Computed values

## 3C-CSi, Hf replacing C, charge state 0, off-center Hf resembling a vacancy-interstitial pair, defect density 1e20 cm⁻³, RTA at 300 K
r2SCAN + T-matrix and Boltzmann transport results
remark: this method missed its lab check; may not be converged in the phonon mesh
vibrational frequency below which modes carry 50% of the phonon heat flux: 1.9 THz
MFP at the 50% point of the phonon thermal conductivity accumulation function: 610 nm

## zinc-blende AsGa [No. 216], Sb replacing As, charge state 0, defect concentration 1×10²⁰ cm⁻³, T = 300 K, within the RTA
PBEsol (partly with r2SCAN force constants) + T-matrix and Boltzmann transport results
remark: the same calculation in r2SCAN missed its lab check
vibrational frequency below which modes carry 50% of the phonon heat flux: 1.4 THz
MFP at the 50% point of the phonon thermal conductivity accumulation function: 210 nm

## diamond-cubic Ge [No. 227], Se at a substitutional site, charge state 0, defect concentration 1×10²⁰ cm⁻³, T = 300 K, within the RTA
HSE06 (partly with r2SCAN force constants) + T-matrix and Boltzmann transport results
remark: the same calculation in r2SCAN missed its lab check; rough, as its electronic state depends on the k-points; the force constants are rough
vibrational frequency below which modes carry 50% of the phonon heat flux: 0.99 THz
MFP at the 50% point of the phonon thermal conductivity accumulation function: 770 nm

## Si-I, Nb at a substitutional site, charge state +1, off-center Nb, free-carrier scattering neglected, defect concentration 1×10²⁰ cm⁻³, 300 K, RTA
PBEsol (partly with r2SCAN force constants) + T-matrix and Boltzmann transport results
remark: the same calculation in r2SCAN missed its lab check on dopants that give free carriers; from a small supercell, whose images affect the defect strongly
vibrational frequency below which modes carry 50% of the phonon heat flux: 1.2 THz
MFP at the 50% point of the phonon thermal conductivity accumulation function: 2200 nm

## zinc-blende GeSi, O replacing Ge, RTA solution at 300 K, ordered approximant, uncharged defects at 1 x 10^20/cm3, oxygen relaxed out of the substitutional site, much like a close vacancy–interstitial pair
PBEsol (partly with r2SCAN force constants) + T-matrix and Boltzmann transport results
remark: the same calculation in r2SCAN missed its lab check; from a small supercell, whose images affect the defect strongly; the real, disordered material conducts heat much less well; sensitive to a small gap between the defect's levels
vibrational frequency below which modes carry 50% of the phonon heat flux: 1.0 THz
MFP at the 50% point of the phonon thermal conductivity accumulation function: 970 nm

## diamond (C), F at a substitutional site, BTE-RTA, T = 300 K, q = +1, n_def = 1e20 cm⁻³, carrier-phonon scattering not included
HSE06 (partly with r2SCAN force constants) + T-matrix and Boltzmann transport results
remark: the same calculation in r2SCAN missed its lab check on dopants that give free carriers; from a small supercell, whose images affect the defect strongly
vibrational frequency below which modes carry 50% of the phonon heat flux: 5.2 THz
MFP at the 50% point of the phonon thermal conductivity accumulation function: 2000 nm

## wurtzite AlN, Ca replacing Al, BTE-RTA, T = 300 K, q = -1, n_def = 1e20 cm⁻³, carrier-phonon scattering not included
HSE06 (partly with r2SCAN force constants) + T-matrix and Boltzmann transport results
remark: the same calculation in r2SCAN missed its lab check on dopants that give free carriers; the defect's scattering is probably a little low
vibrational frequency below which modes carry 50% of the phonon heat flux: 3.3 THz
MFP at the 50% point of the phonon thermal conductivity accumulation function: 340 nm

## rhombohedral ZnInGaO4 (zinc indium gallium oxide) [No. 160], Nb replacing Zn, ordered host, 1×10²⁰ defects per cm³ in charge state +3, at 300 K, within the RTA, excluding free-carrier scattering
r2SCAN + T-matrix and Boltzmann transport results
remark: this method missed its lab check on dopants that give free carriers; the defect's scattering is probably a little low; the real, disordered material conducts heat much less well
vibrational frequency below which modes carry 50% of the phonon heat flux: 1.3 THz
MFP at the 50% point of the phonon thermal conductivity accumulation function: 230 nm

## bixbyite In2O3 [No. 206], Zn interstitial, BTE-RTA, T = 300 K, q = +2, n_def = 1e20 cm⁻³, carrier-phonon scattering not included
r2SCAN + T-matrix and Boltzmann transport results
remark: this method missed its lab check on dopants that give free carriers; the defect's scattering is probably a little low
vibrational frequency below which modes carry 50% of the phonon heat flux: 1.2 THz
MFP at the 50% point of the phonon thermal conductivity accumulation function: 160 nm

## zinc-blende AlAs [No. 216], S replacing As, BTE-RTA, T = 300 K, q = +1, n_def = 1e20 cm⁻³, carrier-phonon scattering not included
r2SCAN + T-matrix and Boltzmann transport results
remark: this method missed its lab check on dopants that give free carriers; the defect's scattering is probably a little low
vibrational frequency below which modes carry 50% of the phonon heat flux: 2.0 THz
MFP at the 50% point of the phonon thermal conductivity accumulation function: 370 nm